Calculated properties

| formula | symmetry | case | theory | remark | result |
|---|---|---|---|---|---|
| ruthenium metal | P6_3/mmc | substitutional-interstitial Mn-N pair (Mn on the Ru site), supercell: 96 sites, separation: 1.78 Å, shared host neighbors: none, Ru neighbors of N: 3 | r²SCAN | not checked against measurements; the functionals find different magnetic states | E_bind (> 0 attractive, < 0 repulsive) 0.220 eV |
| HF2⁻-induced cleavage of the Si-C bond of SiF3-C6H5 in water (cluster model of an as-deposited or plasma-treated low-k film) | - | 3 added explicit waters, c(etchant) = 1 mol/L, along the associative path | ωB97M-V/SMD//B3LYP-D4 | this method missed its lab check; no saddle was found, so a constrained structure stands in for it | Gibbs free energy of the first transition state (Si-F bond formation) relative to the separated reactants at 25 °C 29.7 kJ mol⁻¹ |
| bare m-ZrO2(-111) surface | - | F atom (in F3S; bonded to S, and to Zr of the surface; F-S 1.81 Å, F-surface Zr 2.29 Å) of reacted SF4 (split into F3S (on O and Zr) and F (on Zr)), adsorption density 0.75 nm⁻² | r2SCAN ΔSCF on r2SCAN+rVV10 geometries | not checked against measurements; other products may be lower | core-level F 1s binding-energy shift relative to F bonded to S in gaseous SF4, a mean over 4 such atoms -3.04 eV; ΔEIS(F 1s) relative to F bonded to S in gaseous SF4, averaged over 4 such F atoms -0.81 eV; fluorine 1s shift, final-state (screening) part, relative to F bonded to S in gaseous SF4, averaged over 4 such atoms -2.23 eV |
| interstitial O near the interface of amorphous Al2O3 on amorphous InGa3Zn2O8 | - | 0.2 Å into the amorphous InGa3Zn2O8 from interface 1, bonded to 1 O at charge +2, bonded to 2 Ga + 2 Zn at charge -2 | HSE06 | one site in one model; includes a wider rearrangement of the stack; the defect moves or rebonds away from this site; this method missed its lab check; includes rebonding | ΔQ between the relaxed geometries of charge states +1 and 0 21.4 amu^½ Å |
| amorphous In-Ga-Zn-O (In:Ga:Zn = 2:1:1) | - | Zn atom (bonded to 4 O; 3.10 Å from the defect) at an O vacancy with one H 2.2 Å away (charge -1; as H on metal; the missing O was bonded to 1 In and 2 Ga; the metals nearest to the vacant site are Ga at 1.0 Å, Ga at 1.8 Å, In at 2.7 Å, In at 3.0 Å and Zn at 3.4 Å) | r²SCAN | such values missed their lab check; a learned potential made the glass; metals trap two of the electrons, and in HSE06 such forms are almost never as stable as charge +1 | ⁶⁷Zn NMR quadrupolar coupling parameter C_Q 36.8 MHz; EFG asymmetry parameter η 0.72 |
| the gas-phase oxidative addition Pt(CH3)2(CO)2 + GeH4 → PtH(GeH3)(CH3)2(CO)2 | - | - | transition-state theory with Eckart tunneling on PW6B95-D3(BJ)//ωB97X-D3(BJ) | the same calculation in ωB97M-V missed its lab check on rates; may be far slower at low pressure | log₁₀ of the rate coefficient in cm³ molecule⁻¹ s⁻¹ at 100 °C in the high-pressure limit -26.8; log₁₀ of the rate coefficient in cm³ molecule⁻¹ s⁻¹ at 200 °C in the high-pressure limit -24.0; log₁₀ of the rate coefficient in cm³ molecule⁻¹ s⁻¹ at 300 °C in the high-pressure limit -22.2; log₁₀ of the rate coefficient in cm³ molecule⁻¹ s⁻¹ at 400 °C in the high-pressure limit -20.9 |
| amorphous gallium zinc oxide with an atomic Ga:Zn ratio of 2:1 | - | Zn atom (bonded to 3 O; 3.65 Å from the defect) at an O vacancy (charge +2; the missing O was bonded to 2 Ga and 1 Zn; nearest metals Zn at 1.8 Å, Ga at 2.1 Å, Ga at 2.6 Å, Zn at 3.0 Å and Ga at 3.3 Å) | r²SCAN | not checked against measurements; a learned potential made the glass; without the cell's charged background, about 0.2 eV higher per unit of positive charge; with the core hole its sign may differ | initial-state Zn 1s core-level shift (CLS) from the mean Zn binding energy in the defect-free film 0.26 eV; initial-state Zn 1s core-level binding energy shift relative to the same atom in the defect-free structure -0.08 eV |
| amorphous indium gallium oxide with an atomic In:Ga ratio of 2:1 | - | Ga atom (bonded to 4 O; 2.89 Å from the defect) at interstitial H (charge -1; as a hydroxyl; nearest metals In at 2.5 Å, Ga at 2.7 Å, In at 2.8 Å, In at 2.8 Å and Ga at 2.9 Å) | LAK on r2SCAN geometries | such values missed their lab check; a learned potential made the glass; it may ionize in a larger cell; metals trap two of the electrons, and in HSE06 such forms are almost never as stable as charge +1; includes a lasting rearrangement of the glass | ⁷¹Ga NMR quadrupolar coupling parameter C_Q -16.4 MHz |